Computed values

LDA gives a sheet of Cd2HgCl6 in C2/m (1 layer) a cleavage energy of 0.15 J/m2.
revPBE predicts that a Fe$_{4}$Co(0 0 1) slab in C2/c, monoclinic (4.4 Å film) (remark: doubtful: it includes the strain energy of another functional's geometry) has a surface energy of 3.59 J/m2.
PBE+D3(BJ) gives the P$_{\mathrm{Te}}$ defect (site 1 of 2) in In$_{4}$Te$_{2}$SeS in P3m1, trigonal (under -1% of biaxial strain in the (0001) plane (on the ordered crystal's own axes), 1 in 8) (remark: doubtful) a net spin moment of the cell of 0.188 μB and a largest spin moment on one atom of 0.028 μB.
PBE predicts that the (11-20) surface of ScH2Cl in P6/mmm (7.1 Å film) has an ionization potential of 5.42 eV.
LDA gives Cs2Ge2I3Br3 in Cm a density of 4.860 g/cm³, a mean distance to the nearest neighbour of 2.912 Å, a lattice constant a of 7.957 Å, a lattice constant b of 7.925 Å, a lattice constant c of 11.18 Å and a β of the conventional cell of 90.83 °.
PBE0 gives a 4H-zinc sulphide(11$\bar{2}$0) slab (5.7 Å film) a calculated smallest direct gap of 4.605 eV. As measured, bulk ZnS (4H, P63mc) has a band gap of 3.85 eV.
PBE predicts that a HfTaC$_{2}$(1 1 0) slab in P4/mmm, tetragonal (9.0 Å film) (remark: doubtful: it includes the strain energy of another functional's geometry) has a surface energy of 1.48 J/m2.
WC gives a hafnia(1 0 0) slab in P4$_{2}$/nmc, tetragonal (7.2 Å film) an ionization potential of 5.84 eV.